Calculated properties

With vdW-DF-C09, we obtain for rhombohedral lead titanium zirconium oxide (PbTi2ZrO6) (R32, #155) a net magnetic moment μ of 0.15 Bohr magnetons per atom.

With GGA-PBE, we obtain for CuAlMo2Se8 (P2) a calculated band-gap energy of 0.00 eV.

Calculations on rhombohedral indium gallium nitride (InGa5N6) (R3, #146) with GGA-PBEsol yield a calculated band-gap energy of 1.36 eV.

Calculations on L12 TaCo3 (Pm-3m) with PET-OMat-S (machine-learned potential) yield a VRH shear modulus G of 119.8 GPa, a Young's modulus (Voigt–Reuss–Hill average) of 305.3 GPa, a C11 of 323.9 GPa, a C12 of 176.2 GPa and a C44 of 165.6 GPa.

With AM05, we obtain for Mg2C (Fm-3m) (remark: without LO-TO splitting) an ω_max(Γ) of 405 cm⁻¹.

With DFT-LDA, we obtain for cubic intermetallic TaMnRuAl (F-43m, #216) (-1.5% (001) biaxial strain) a cell volume per atom of 13.2 A^3/atom.

Calculations on monoclinic GeSi2O6 (C2, #5) (-2% (001) biaxial strain) with rigid-ion Morse (force field) yield a strain energy of 2.644 meV/atom and a mean in-plane normal stress in the tension-positive convention of -1.587 GPa.

With PBEsol+SOC, we obtain for tetragonal TeSe (P4/mmm, #123) (uniaxially strained by -1.5% along [110]) a density of states within about 0.2 eV of the Fermi energy of 0.539 states/eV per atom, an average electron speed at the Fermi level of 13.58 10⁵ m/s, a strain energy of 1.635 meV/atom and a σ (uniaxial, tension positive) of -1.467 GPa.